First-principles data

| Formula | Case | Method | Remark | Change in the same atom's Ta 4f binding energy on introducing the defect [eV] |
|---|---|---|---|---|
| amorphous HfO2 between TaN(001) electrodes with 4.8 more O per nm² | Ta atom (bonded to 4 N at 2.10 to 2.28 Å and 1 O at 2.16 Å; 2.3 Å from the defect's centre; in the electrode's outer plane) at an N vacancy (0.3 Å outside the electrode's outer plane) in a stack | r²SCAN ΔSCF | atoms' shifts narrowly missed their lab check; one small model of the interface; the stack has a lower, rebuilt form; includes a wider rearrangement of the stack; atoms move off their sites | -0.66 |